Simulation summary

We ran PBEsol on Cs2K2ZnP2 (space group R-3m) (biaxially strained by +1.5% in the (11-20) plane, cell otherwise fixed) and found that its softest optical mode frequency at q = 0 (negative if unstable) is 39.77 cm⁻¹.
We ran PBEsol on ZnZr3 (space group Pmm2) (remark: without LO-TO splitting) and found that its highest optical phonon frequency at Γ is 182 cm⁻¹.
When TaVMn2 (space group Cmmm) is calculated with r²SCAN, the unit-cell parameter a is 4.178 angstrom, the length of lattice vector b is 4.186 angstrom, the unit cell dimension c is 5.911 angstrom, the calculated density is 10.98 g/cm3, the average nearest-neighbor distance ⟨dNN⟩ is 2.538 angstrom and the mean bond length at the Ta site for 14-fold coordination is 2.756 angstrom.
When RbAgZnS2 (space group C2/c) (fixed RbNaZnS2 cell) is calculated with PBEsol (remark: without LO-TO splitting), the highest optical phonon frequency at Γ is 288 cm⁻¹.
When ZrSn3TeSe7 (space group Pm) is calculated with rev-vdW-DF2, the computed electronic band gap is 0.00 eV.
We ran r²SCAN on BiVO4 (space group Pbcn) and found that its softest optical mode frequency at q = 0 (negative if unstable) is 18.71 cm⁻¹, its mean clamped-ion dielectric constant is 5.639 and its polarization-averaged long-wavelength refractive index is 2.375. Experiment gives it a refractive index of 2.41 (pucherite, orthorhombic, at 671 nm, least principal value, lithium line).
When NiCd2Zn3O6 (space group R3) is calculated with r²SCAN (remark: without LO-TO splitting), the highest optical phonon frequency at Γ is 546 cm⁻¹.
When Ba4MgTe5 (space group R-3m) is calculated with PBEsol (remark: without LO-TO splitting), the highest optical phonon frequency at Γ is 198 cm⁻¹.